* out-diffusion of sulfur at the stepped (211) surface of iridium, 1.4 S atoms/nm², from its most stable site 2.15 to 4.3 Å deep to that up to 2.15 Å deep: RPBE on rescaled rev-vdW-DF2 geometries (remark: not checked against measurements; metastable, as a structure with a displaced host atom lies over 1 eV lower; the saddle leads to a state with a displaced host atom; not the effective barrier, as the route passes a lower minimum that would trap the atom) energy of the saddle point relative to the starting site (without zero-point energy) 0.15 eV
* amorphous gallium zinc oxide with an atomic Ga:Zn ratio of 1:2, O atom (bonded to 2 Ga and 1 Zn; 2.80 Å from the defect) at an O vacancy (charge 0; the missing O was bonded to 3 Ga and 1 Zn; nearest metals Ga at 1.6 Å, Ga at 1.7 Å, Ga at 2.1 Å, Zn at 2.4 Å and Ga at 3.1 Å): HSE06 on r2SCAN geometries (remark: such values missed their lab check; a learned potential made the glass) quadrupole coupling C_Q of ¹⁷O 5.05 MHz
* amorphous In-Ga-Zn-O (In:Ga:Zn = 2:1:3), O atom (of a hydroxyl; neighbours Zn at 1.97 Å (which has 4 O), In at 2.14 Å (6 O); H at 1.004 Å; 1.0 Å from the defect) at interstitial H (charge -1; as a hydroxyl; nearest metals Zn at 2.3 Å, In at 2.5 Å, Zn at 2.6 Å, In at 2.8 Å and In at 2.8 Å): LAK ΔSCF on r2SCAN geometries (remark: a learned potential made the glass; it may ionize in a larger cell; metals trap two of the electrons, and in HSE06 such forms are almost never as stable as charge +1; without the cell's charged background, about 0.2 eV higher per unit of positive charge) core-level O 1s binding-energy shift (relative to its element's mean in the defect-free film) 0.73 eV
* clean α-Al<sub>2</sub>O<sub>3</sub>(1-102) surface, ordered monolayer of the alcohol C10H5F17O (R-OH → RO* + H*, R = 1H,1H,2H,2H-perfluorodecyl, H* on a surface anion), 3.08 molecules per nm², 3 per cell: optB88-vdW on rev-vdW-DF2 geometries (remark: not checked against measurements) reaction energy per molecule (from the uncoated surface and the gas, negative if favourable) -2.98 eV
* orthorhombic MoN (No. 62), Ga in solid solution, rich limits set by the pure elements or spontaneous vacancies, ignoring other compounds: PBEsol on r2SCAN geometries (remark: not checked against measurements; the perfect host can distort, which makes this less sure; this route is in doubt) equilibrium activation energy of diffusion as an interstitial, from its most stable site (Mo-rich) 7.45 eV, equilibrium activation energy of diffusion as an interstitial, from its most stable site (N-rich) 8.52 eV
* TiSi<sub>2</sub>O<sub>6</sub> in the amorphous state, one CO2 molecule: PBE0-D3(BJ) on r2SCAN+rVV10 geometries (remark: not checked against measurements; a learned potential made the glass; for the intact gas, which may also react with the glass; in some cells counted from a lower form of the glass) solution energy at the lowest site (from the free gas, negative if bound, median over 5 cells) -0.47 eV
* zircon-type HfSiO<sub>4</sub>, La–P defect pair (La<sub>Hf</sub>–P<sub>Si</sub>), charge +1, spin 1/2, about C2v symmetry, nucleus: La with 8 O at 2.29 to 2.49 Å, part of the defect, 2.43 Å from the atom with the most spin: HSE06 (remark: the isotropic part lacks core polarization) isotropic ¹³⁹La hyperfine coupling a -73.2 MHz, axial ¹³⁹La hyperfine coupling b (A∥ = a + 2b) 104 MHz
* amorphous gallium zinc oxide with an atomic Ga:Zn ratio of 1:5, Ga atom (bonded to 4 O; 2.95 Å from the defect) at an O vacancy holding one H (charge +1; as H on metal; the missing O was bonded to 4 Zn; nearest metals Zn at 1.9 Å, Zn at 2.0 Å, Zn at 2.0 Å, Zn at 2.4 Å and Zn at 3.1 Å): HSE06 on r2SCAN geometries (remark: such values missed their lab check; a learned potential made the glass) quadrupole coupling C_Q of ⁷¹Ga 13.0 MHz